| formula | symmetry | theory | elastic stiffness c44 [GPa] | Poisson's ratio (Voigt–Reuss–Hill average) | longitudinal sound velocity v_l (polycrystalline) [km/s] | polycrystalline transverse sound velocity [km/s] | Θ_D (elastic) [K] |
|---|---|---|---|---|---|---|---|
| C4TaTi7 | #160 | GFN1-xTB (tight binding) | 94.85 | 0.297 | 7.115 | 3.824 | 557.6 |
| PScSe | #139 | PET-OMat-S (machine-learned potential) | 51.90 | 0.235 | 5.586 | 3.287 | 411.3 |
| In2SSn | #122 | PET-OMAD-S (machine-learned potential) | 20.52 | 0.349 | 3.445 | 1.658 | 177.6 |
| Cr5Ga2Ti | #115 | MACE-MPA-0 (machine-learned potential) | 100.0 | 0.250 | 6.587 | 3.802 | 537.8 |
| NaAgCdSiTe4 | I-4 | PET-OMat-S (machine-learned potential) | 9.71 | 0.379 | 2.896 | 1.279 | 132.4 |
| Ba2BiLi2Sb | #187 | SevenNet-l3i5 (machine-learned potential) | 15.79 | 0.319 | 3.092 | 1.593 | 166.0 |
| AlCuPt2 | #123 | PET-OMAD-S (machine-learned potential) | 96.08 | 0.313 | 4.610 | 2.405 | 335.6 |
| GaIn2Te3 | #164 | PET-MAD-S 1.6 (machine-learned potential) | 22.12 | 0.290 | 3.125 | 1.699 | 184.5 |
| ordered YTe0.5Se1.5 | #115 | SevenNet-0 (machine-learned potential) | 15.96 | 0.399 | 4.120 | 1.686 | 194.3 |
| Au2Mg3Sc3 | #189 | PET-OMat-S (machine-learned potential) | 35.30 | 0.320 | 4.236 | 2.179 | 260.4 |
| CIn2Ru2Y | #123 | SevenNet-0 (machine-learned potential) | 25.07 | 0.366 | 4.446 | 2.046 | 261.4 |
| GePt3Sr2 | #166 | MACE-MPA-0 (machine-learned potential) | 22.11 | 0.331 | 3.537 | 1.777 | 217.1 |
| ordered Ca2NCl0.5I0.5 | #166 | SevenNet-l3i5 (machine-learned potential) | 23.37 | 0.279 | 5.237 | 2.898 | 346.9 |
| N2ScY | #129 | PET-OMAD-S (machine-learned potential) | 133.2 | 0.194 | 8.273 | 5.100 | 715.8 |
| LiPSn | #166 | SevenNet-0 (machine-learned potential) | 14.53 | 0.293 | 4.069 | 2.202 | 264.9 |
| ordered In1.5Ga1.5N2As | #156 | PET-MAD-S 1.6+D3(BJ) (machine-learned potential) | 30.93 | 0.348 | 5.069 | 2.450 | 321.4 |